Computed values

## Mg$_{3}$MoO$_{6}$ (space group R$\bar{3}$), Ta$_{\mathrm{Mo}}$ defect (site 1 of 2), 1 in 4
mBEEF results
total spin moment m$_{s}$ of the cell: 1 Bohr magnetons
highest spin magnetic moment among all atomic sites: 0.073 Bohr magnetons

## rhombohedral double perovskite Ba$_{2}$BiTaO$_{6}$, Nb$_{\mathrm{Ba}}$ defect, 1 in 6
r2SCAN+D3(BJ) results
total spin moment m$_{s}$ of the cell: 1 Bohr magnetons
highest spin magnetic moment among all atomic sites: 0.143 Bohr magnetons

## Sr$_{2}$LaInTe$_{4}$ (space group P2/m), La$_{\mathrm{Sr}}$[0] defect (site 1 of 2), 32-atom cell
WC results
remark: doubtful
total spin moment m$_{s}$ of the cell: 0.000 Bohr magnetons
highest spin magnetic moment among all atomic sites: 0.000 Bohr magnetons

## Li$_{2}$H$_{6}$PtO$_{6}$ (space group P$\bar{3}$), Pb$_{\mathrm{Li}}$ defect, 1 in 6
TM results
total spin moment m$_{s}$ of the cell: 0.996 Bohr magnetons
highest spin magnetic moment among all atomic sites: 0.182 Bohr magnetons